Calculated properties

Q: What does CCSD(T)//ωB97X-D3(BJ) give for the gas-phase dissociative ionization e⁻ + LaCl3(C2H4) → LaCl3 + C2H4⁺ + 2 e⁻ (remark: not checked against measurements)?
A: The thermochemical threshold energy at 0 K is 11.14 eV.

Q: What does ωB97M-V//ωB97X-D3(BJ) give for the gas-phase ion-pair formation e⁻ + C2F3I → C2F3⁺ + I⁻ + e⁻ (parent molecule: trifluoroiodoethylene) (remark: not checked against measurements; a ground state's spin is unsure)?
A: The thermochemical threshold energy at 0 K is 9.82 eV.